Computed values

compound; symmetry; system; functional; remark; orientationally averaged effective hole mass (harmonic average) [m₀]
SnCSi2O8; Immm; -; PBE+U; -; 1.711
Cd2SSe; R3m; -; vdW-DF; -; 0.248
copper calcium tin selenide Cu2CaSnSe4; I-42m; -; LDA+U; doubtful; 0.715
LaScB2S6; R-3; -; revTPSS; -; 0.697
cubic perovskite TiBaO3; -; +0.5% uniaxial strain along [110]; PBEsol; doubtful; 1.146
anti-CdCl2-type Cs2O; -; -; PBE; doubtful; 2.298
ZrSSe; -; free-standing 2D crystal, +1.6% biaxial strain in its plane; WC+SOC; -; 0.188
Mg2TiO4; Fd-3m; on the lattice of Mg2SiO4; PBE; -; 1.911
PbSi5N8; Pm; -; GFN1-xTB (tight binding); doubtful; 2.039
indium gallium aluminum phosphide InGa2AlP4; Pm; -; LDA; -; 0.229
MoS2; -; sheet; r²SCAN; -; 2.621
cesium magnesium fluoride CsMgF3; Pm-3m; +1.5% uniaxial strain along [111]; WC; -; 1.257